{"formula": "ScInSnSiO7", "sg": "P1, #1", "xc": "LDA", "average electron effective mass [mₑ]": 0.42}
{"formula": "CsPbClI2", "sg": "Pmmm, #47", "xc": "WC", "remark": "doubtful", "average electron effective mass [mₑ]": 0.80}
{"formula": "ordered Zr0.75Hf0.25O2", "sg": "Pmmm, #47", "xc": "r2SCAN", "average electron effective mass [mₑ]": 0.89}
{"formula": "ZrBr4 (zirconium tetrabromide)", "sg": "P2/c, #13", "case": "(001)-plane biaxial strain: -3%", "xc": "GLLB-SC", "average electron effective mass [mₑ]": 2.68}